Relaxed structures from a DFT study of C on As's site at the Al core of the 30° Shockley partial in AlAs (F-43m)

They can include metastable forms and reference structures, such as a clean host or a free molecule. Learned potentials proposed many of the starting structures, and made any amorphous part.

The defect in the dipole's cell (Al288As287C, charge -1), relaxed in r2SCAN:
576
Lattice="21.4726 -19.6914 0.9582 20.3661 19.6914 -0.876 0 0 16.0645" pbc="T T T"
As 12.509 9.408 -0.381
Al 14.84 10.232 -0.268
Al 28.785 10.231 -0.31
As 14.862 12.707 -0.252
As 17.218 6.137 -0.212
As 24.197 6.136 -0.17
Al 19.541 6.951 -0.174
Al 26.508 6.956 -0.224
As 19.515 9.411 -0.19
As 26.474 9.407 -0.228
Al 21.838 10.227 -0.179
Al 17.2 13.511 -0.165
Al 24.16 13.507 -0.168
As 21.96 2.859 -0.09
Al 24.265 3.682 -0.104
As 21.839 12.686 -0.145
As 17.25 15.974 -0.085
As 24.181 15.963 -0.09
Al 22.099 0.404 0.031
Al 19.585 16.807 -0.048
Al 26.902 -2.861 0.239
Al 13.014 -2.921 0.254
As 29.339 -6.956 0.386
As 31.695 -3.605 0.393
Al 10.758 -6.309 0.463
Al 31.665 -6.097 0.478
As 10.781 -3.905 0.469
As 8.412 -7.021 0.603
Al 6.128 -2.89 0.735
Al 34.046 -2.816 0.816
As 6.174 -0.427 0.941
Al 3.924 0.426 0.983
As 41.189 -0.418 1.052
Al 38.902 0.423 1.097
As 34.185 -0.37 1.179
As 4.226 2.878 1.215
Al 6.607 3.643 1.301
As 6.653 6.119 1.383
As 32.209 3.023 1.525
Al 34.521 3.744 1.476
As 34.578 6.194 1.513
Al 8.999 6.912 1.546
Al 29.982 6.961 1.629
Al 11.341 10.251 1.605
As 11.44 2.798 1.653
As 13.706 6.129 1.7
As 29.957 9.411 1.666
As 9.6 -0.637 1.775
Al 13.76 3.66 1.772
Al 27.776 3.692 1.809
As 20.717 6.137 1.843
As 27.676 6.143 1.774
Al 16.034 6.95 1.781
Al 23.033 6.953 1.838
As 16.018 9.417 1.753
As 23 9.409 1.826
Al 18.348 10.228 1.815
Al 25.318 10.227 1.789
As 18.359 12.691 1.845
As 25.311 12.679 1.823
As 18.473 2.865 1.885
As 25.462 2.866 1.895
Al 20.786 3.68 1.906
Al 20.686 13.51 1.87
As 20.724 15.969 1.949
Al 23.048 16.804 1.937
As 16.349 -0.42 2.049
As 30.077 -0.429 1.955
Al 11.803 0.366 2
Al 18.636 0.409 2.032
Al 25.558 0.413 2.039
As 23.262 -0.419 2.058
As 18.694 -16.808 2.174
Al 21.029 -15.985 2.158
As 21.125 -13.525 2.241
Al 21.14 -6.148 2.249
As 21.086 -3.69 2.181
Al 16.451 -2.876 2.187
Al 23.399 -2.874 2.188
Al 16.516 -12.688 2.307
Al 23.455 -12.709 2.256
As 16.531 -10.235 2.334
As 23.483 -10.247 2.28
Al 18.843 -9.42 2.285
Al 25.815 -9.441 2.33
As 18.826 -6.963 2.268
As 25.809 -6.976 2.298
Al 14.195 -6.174 2.33
As 14.164 -3.721 2.269
As 28.095 -3.696 2.28
Al 30.411 -2.834 2.32
Al 32.207 0.7 2.277
Al 28.135 -6.157 2.37
Al 9.597 -3.026 2.424
As 30.492 -10.291 2.463
Al 11.91 -9.479 2.452
As 11.91 -7.05 2.47
As 32.836 -6.954 2.513
Al 7.26 -6.196 2.629
Al 35.179 -6.165 2.715
As 7.267 -3.75 2.701
As 35.236 -3.7 2.798
Al 37.589 -2.886 2.899
Al 7.549 0.327 2.905
As 2.765 -0.422 2.958
Al 0.496 0.424 3.005
As 37.794 -0.431 3.103
Al 35.504 0.385 3.174
As 7.825 2.784 3.297
As 35.649 2.858 3.44
Al 33.438 7.015 3.541
Al 10.196 3.567 3.609
Al 31.157 3.814 3.628
As 10.179 6.064 3.581
As 12.511 9.412 3.635
As 31.117 6.245 3.659
Al 12.506 6.929 3.686
Al 28.797 10.23 3.694
As 14.965 2.859 3.819
As 28.904 2.862 3.833
As 17.219 6.143 3.806
As 24.205 6.137 3.845
Al 19.543 6.953 3.844
Al 26.516 6.96 3.789
As 19.518 9.414 3.827
As 26.482 9.412 3.786
Al 14.846 10.226 3.754
Al 21.841 10.231 3.838
As 14.869 12.695 3.775
Al 24.166 13.513 3.844
As 21.971 2.862 3.924
Al 17.284 3.681 3.874
Al 24.283 3.681 3.899
As 21.844 12.69 3.87
Al 17.205 13.507 3.859
As 17.26 15.969 3.947
As 24.197 15.969 3.916
Al 15.156 0.403 4.027
Al 29.005 0.393 4.003
Al 19.596 16.804 3.978
As 12.88 -0.436 4.078
As 19.791 -0.411 4.064
As 26.709 -0.422 4.071
Al 22.093 0.406 4.054
As 22.188 -16.807 4.156
Al 17.585 -15.988 4.221
Al 24.536 -15.988 4.18
As 17.605 -3.686 4.211
As 24.58 -3.698 4.217
Al 19.91 -2.867 4.178
As 17.664 -13.527 4.297
As 24.617 -13.525 4.263
Al 19.98 -12.704 4.262
Al 26.963 -12.733 4.337
As 26.993 -10.259 4.348
As 20.002 -10.244 4.289
Al 22.322 -9.428 4.287
As 15.352 -6.962 4.344
As 22.31 -6.968 4.265
Al 24.632 -6.157 4.291
Al 17.659 -6.142 4.275
Al 12.981 -2.893 4.259
Al 26.896 -2.872 4.254
Al 15.374 -9.413 4.352
Al 29.328 -9.443 4.449
As 29.342 -6.959 4.397
As 31.701 -3.595 4.385
As 13.067 -10.235 4.46
Al 10.737 -6.208 4.464
Al 31.669 -6.092 4.487
As 10.718 -3.777 4.454
As 8.42 -7.015 4.611
Al 6.149 -2.876 4.744
Al 34.079 -2.861 4.807
As 6.227 -0.414 4.87
Al 32.287 0.695 4.886
Al 3.961 0.419 4.953
As 41.218 -0.423 5.1
Al 38.934 0.417 5.141
As 34.412 -0.447 5.212
As 4.233 2.874 5.218
Al 6.621 3.627 5.297
As 6.658 6.11 5.386
Al 34.568 3.772 5.469
As 34.6 6.212 5.528
Al 9.002 6.911 5.558
Al 11.341 10.251 5.62
As 9.451 -0.556 5.743
As 11.433 2.806 5.679
As 32.28 3.018 5.662
As 13.705 6.133 5.719
Al 29.967 7.014 5.69
As 29.95 9.456 5.706
Al 13.747 3.663 5.794
Al 27.737 3.696 5.83
As 27.675 6.151 5.796
Al 16.033 6.952 5.801
As 16.021 9.418 5.777
As 23.005 9.409 5.842
Al 18.351 10.23 5.833
Al 25.323 10.229 5.805
As 25.313 12.681 5.837
As 18.474 2.867 5.904
As 25.44 2.863 5.923
Al 20.793 3.679 5.923
As 20.719 6.137 5.86
Al 23.037 6.952 5.853
As 18.367 12.692 5.867
Al 20.696 13.514 5.889
As 30.307 -0.354 6.014
As 20.746 15.975 5.972
Al 23.077 16.81 5.952
As 16.297 -0.408 6.075
As 23.263 -0.419 6.079
Al 11.631 0.352 6.05
Al 18.601 0.41 6.052
Al 25.56 0.409 6.061
As 18.735 -16.814 6.213
Al 21.058 -15.986 6.185
As 21.085 -3.688 6.198
Al 16.422 -2.864 6.207
Al 23.397 -2.875 6.205
As 21.136 -13.524 6.262
Al 16.539 -12.676 6.319
Al 23.464 -12.706 6.275
As 16.538 -10.225 6.349
As 23.493 -10.243 6.297
Al 18.85 -9.413 6.301
Al 25.823 -9.433 6.343
As 18.827 -6.958 6.282
As 25.822 -6.965 6.312
Al 21.141 -6.145 6.266
As 14.124 -3.687 6.291
As 28.127 -3.673 6.287
Al 30.449 -2.799 6.319
Al 14.175 -6.14 6.351
Al 28.151 -6.143 6.38
Al 9.544 -2.858 6.441
As 30.493 -10.292 6.479
Al 11.896 -9.412 6.474
As 11.87 -6.963 6.493
As 32.834 -6.953 6.528
Al 7.262 -6.193 6.64
Al 35.18 -6.176 6.739
As 7.268 -3.752 6.71
As 35.235 -3.712 6.824
Al 37.587 -2.888 6.923
Al 7.541 0.368 6.877
As 2.846 -0.416 6.979
Al 0.557 0.418 7.037
As 37.798 -0.43 7.149
Al 35.537 0.453 7.192
As 7.803 2.818 7.321
As 35.67 2.898 7.458
Al 10.178 3.582 7.618
As 10.176 6.076 7.6
Al 33.444 7.018 7.554
Al 31.141 3.78 7.707
As 31.131 6.216 7.687
Al 12.505 6.932 7.704
As 12.511 9.416 7.654
Al 28.796 10.249 7.736
As 14.951 2.858 7.837
As 17.216 6.139 7.823
Al 26.515 6.965 7.812
As 19.52 9.413 7.844
As 26.483 9.419 7.807
Al 14.845 10.231 7.777
As 14.868 12.703 7.804
As 21.974 2.863 7.947
As 28.882 2.893 7.862
Al 17.273 3.676 7.891
Al 24.286 3.684 7.932
As 24.205 6.14 7.866
Al 19.54 6.952 7.859
Al 21.843 10.233 7.852
As 21.852 12.693 7.887
Al 17.207 13.511 7.877
Al 24.175 13.519 7.862
As 24.215 15.977 7.94
Al 29.059 0.451 7.973
As 17.262 15.974 7.969
Al 19.603 16.806 7.995
As 12.782 -0.42 8.127
As 19.787 -0.411 8.069
As 26.771 -0.414 8.073
Al 15.084 0.402 8.063
Al 22.091 0.407 8.068
As 22.205 -16.81 8.187
Al 17.616 -15.977 8.246
Al 24.552 -15.995 8.195
As 17.597 -3.685 8.218
As 24.594 -3.69 8.228
Al 19.904 -2.867 8.191
As 17.674 -13.518 8.314
As 24.624 -13.529 8.28
Al 19.99 -12.699 8.279
Al 26.967 -12.731 8.341
As 20.009 -10.239 8.303
Al 22.329 -9.424 8.302
As 15.346 -6.959 8.349
As 22.318 -6.963 8.279
Al 24.64 -6.152 8.305
Al 17.655 -6.141 8.287
Al 12.936 -2.868 8.295
Al 26.915 -2.87 8.26
As 26.994 -10.256 8.359
Al 15.372 -9.41 8.363
As 29.34 -6.959 8.413
As 31.685 -3.607 8.402
As 13.061 -10.227 8.458
Al 29.329 -9.443 8.464
Al 10.697 -6.109 8.505
Al 31.666 -6.103 8.505
As 10.634 -3.65 8.511
As 8.41 -6.995 8.64
Al 6.177 -2.885 8.758
Al 34.047 -2.886 8.816
As 6.353 -0.425 8.898
Al 4.059 0.411 8.984
As 41.23 -0.42 9.115
As 34.319 -0.425 9.152
Al 38.944 0.426 9.169
As 4.247 2.875 9.238
Al 6.609 3.672 9.307
As 6.655 6.144 9.402
Al 34.583 3.76 9.504
As 34.587 6.204 9.544
Al 32.263 0.69 9.586
Al 9.002 6.923 9.578
Al 11.344 10.257 9.64
As 11.402 2.792 9.693
As 13.697 6.121 9.737
Al 29.986 6.968 9.734
As 29.957 9.423 9.728
As 32.257 3.056 9.792
Al 13.728 3.646 9.812
As 27.677 6.156 9.819
Al 16.027 6.944 9.817
As 16.019 9.413 9.794
Al 18.35 10.228 9.849
Al 25.318 10.234 9.822
As 18.464 2.863 9.917
Al 20.78 3.679 9.935
Al 27.769 3.71 9.897
As 20.714 6.137 9.874
Al 23.031 6.956 9.869
As 23.002 9.412 9.857
As 18.368 12.692 9.883
As 25.314 12.687 9.859
Al 20.697 13.514 9.904
As 25.467 2.868 9.952
As 20.748 15.975 9.988
Al 23.08 16.812 9.97
As 16.3 -0.417 10.07
As 23.289 -0.415 10.081
As 30.191 -0.398 10.081
Al 18.599 0.406 10.054
Al 25.593 0.415 10.066
Al 21.053 -15.987 10.211
As 21.093 -3.687 10.206
Al 16.416 -2.871 10.216
Al 23.408 -2.872 10.217
Al 11.59 0.348 10.159
As 18.718 -16.807 10.259
As 21.136 -13.526 10.281
Al 16.53 -12.683 10.334
Al 23.466 -12.709 10.29
As 23.492 -10.245 10.314
Al 18.849 -9.417 10.313
As 18.83 -6.961 10.291
As 25.82 -6.967 10.328
Al 21.145 -6.145 10.278
As 14.118 -3.7 10.295
As 28.115 -3.679 10.308
As 16.536 -10.231 10.357
Al 25.822 -9.435 10.358
Al 14.174 -6.151 10.362
Al 28.148 -6.15 10.398
Al 30.445 -2.856 10.358
As 30.494 -10.28 10.498
Al 11.892 -9.42 10.475
As 11.866 -6.97 10.482
As 32.833 -6.945 10.549
Al 9.563 -2.848 10.631
Al 7.261 -6.176 10.668
As 7.274 -3.735 10.749
Al 35.172 -6.148 10.76
As 35.208 -3.668 10.855
Al 37.572 -2.878 10.935
As 2.863 -0.413 10.982
Al 0.566 0.417 11.047
Al 7.489 0.398 10.965
As 37.732 -0.413 11.144
Al 35.468 0.498 11.22
As 9.648 -0.526 11.271
As 7.765 2.853 11.33
As 35.576 2.926 11.553
Al 10.152 3.571 11.632
As 10.171 6.069 11.618
Al 33.429 7.003 11.583
As 31.142 6.146 11.73
Al 12.5 6.925 11.72
As 12.51 9.411 11.67
Al 28.788 10.243 11.74
As 17.214 6.136 11.839
Al 26.507 6.966 11.832
As 26.476 9.417 11.82
Al 14.842 10.233 11.789
As 14.865 12.708 11.813
As 14.954 2.844 11.851
As 28.947 2.917 11.921
Al 17.272 3.675 11.907
Al 24.264 3.685 11.936
As 24.197 6.14 11.877
Al 19.538 6.95 11.875
As 19.517 9.41 11.859
Al 21.84 10.23 11.869
As 21.846 12.689 11.904
Al 17.203 13.516 11.889
Al 24.167 13.514 11.88
As 21.959 2.86 11.952
As 17.252 15.981 11.977
As 24.202 15.972 11.963
Al 19.593 16.808 12.005
As 19.796 -0.416 12.065
As 26.753 -0.413 12.103
Al 15.168 0.389 12.094
Al 22.094 0.404 12.063
Al 29.022 0.483 12.086
Al 31.283 3.7 12.076
As 22.212 -16.811 12.203
Al 24.555 -15.994 12.211
As 17.605 -3.696 12.221
As 24.596 -3.69 12.247
Al 19.909 -2.872 12.199
As 12.896 -0.444 12.162
Al 17.55 -15.979 12.286
As 17.657 -13.523 12.333
As 24.625 -13.528 12.296
Al 19.978 -12.705 12.295
As 20.002 -10.244 12.319
Al 22.324 -9.426 12.318
As 22.315 -6.965 12.294
Al 17.657 -6.151 12.297
Al 24.64 -6.152 12.324
Al 12.978 -2.894 12.326
Al 26.918 -2.866 12.291
Al 26.964 -12.722 12.363
As 26.993 -10.249 12.38
Al 15.371 -9.428 12.375
As 15.352 -6.977 12.354
As 29.337 -6.952 12.435
As 31.674 -3.603 12.436
As 13.063 -10.248 12.454
Al 29.328 -9.437 12.484
Al 10.735 -6.21 12.542
Al 31.664 -6.102 12.53
As 10.71 -3.781 12.577
As 8.413 -7.006 12.653
Al 6.156 -2.881 12.783
Al 34.003 -2.799 12.844
As 6.27 -0.416 12.951
Al 3.997 0.418 13.029
As 41.196 -0.416 13.11
As 34.169 -0.3 13.17
Al 38.899 0.426 13.172
As 4.231 2.878 13.265
Al 6.594 3.676 13.331
As 6.65 6.145 13.426
Al 34.166 3.67 13.56
As 34.541 6.126 13.558
Al 9 6.92 13.593
Al 32.233 1.111 13.684
As 11.386 2.757 13.704
C 32.259 3.043 13.692
Al 29.977 7.003 13.721
As 29.948 9.442 13.73
Al 11.343 10.255 13.654
Al 13.724 3.622 13.824
As 13.69 6.102 13.751
As 27.671 6.152 13.827
Al 16.021 6.935 13.831
As 16.014 9.405 13.805
Al 25.313 10.222 13.839
As 18.475 2.863 13.93
Al 27.709 3.696 13.897
As 20.715 6.136 13.89
Al 23.03 6.951 13.886
As 22.997 9.406 13.874
Al 18.345 10.223 13.863
As 18.362 12.687 13.893
As 25.302 12.672 13.875
Al 20.689 13.51 13.918
As 25.416 2.862 13.952
Al 20.787 3.68 13.952
As 20.732 15.97 13.999
Al 23.058 16.808 13.986
As 16.379 -0.427 14.088
As 23.249 -0.425 14.09
As 30.282 -0.299 14.102
Al 11.597 0.309 14.133
Al 18.655 0.409 14.072
Al 25.539 0.411 14.078
Al 21.053 -15.984 14.217
As 21.082 -3.697 14.221
Al 16.454 -2.883 14.233
Al 23.395 -2.88 14.232
As 18.722 -16.81 14.253
As 21.133 -13.523 14.294
Al 23.464 -12.705 14.304
As 23.493 -10.239 14.33
Al 18.829 -9.436 14.328
As 18.819 -6.976 14.307
As 25.829 -6.954 14.348
Al 21.134 -6.156 14.293
As 14.168 -3.73 14.309
As 28.145 -3.639 14.334
Al 16.484 -12.73 14.352
As 16.514 -10.267 14.374
Al 25.825 -9.426 14.379
Al 14.2 -6.179 14.377
Al 28.159 -6.122 14.421
Al 30.48 -2.783 14.397
As 30.493 -10.284 14.514
Al 11.911 -9.481 14.49
As 11.914 -7.055 14.497
As 32.834 -6.949 14.565
Al 9.564 -3.029 14.64
Al 7.251 -6.211 14.681
Al 35.167 -6.132 14.761
As 7.241 -3.77 14.766
As 35.197 -3.648 14.846
Al 37.561 -2.869 14.945
As 2.804 -0.418 15.003
Al 7.344 0.4 15.03
Al 0.523 0.421 15.05
As 37.688 -0.405 15.152
As 9.535 -0.629 15.257
Al 35.397 0.474 15.266
As 7.769 2.835 15.349
Al 31.305 3.669 15.376
As 35.559 2.92 15.45
As 10.17 6.062 15.632
Al 33.423 6.99 15.574
Al 10.168 3.565 15.651
As 31.138 6.13 15.668
Al 12.501 6.922 15.733
As 28.957 2.917 15.846
As 14.967 2.847 15.862
Al 17.284 3.677 15.918
Al 28.966 0.48 16.029
As 12.962 -0.466 16.09
As 19.805 -0.417 16.103
As 26.701 -0.412 16.094
Al 15.215 0.395 16.071
As 22.199 -16.81 16.215
Al 17.532 -15.978 16.249
Al 24.542 -15.987 16.233
As 17.617 -3.699 16.25
Al 19.917 -2.873 16.222
As 17.649 -13.524 16.345
As 24.619 -13.525 16.313
Al 19.97 -12.705 16.306
As 19.996 -10.245 16.334
Al 22.318 -9.428 16.333
As 22.309 -6.967 16.31
Al 17.663 -6.154 16.319
Al 24.632 -6.154 16.339
As 24.584 -3.693 16.261
Al 26.962 -12.729 16.389
As 26.992 -10.255 16.4
Al 15.372 -9.436 16.394
As 15.36 -6.984 16.382
As 13.068 -10.264 16.489
Al 29.326 -9.44 16.499
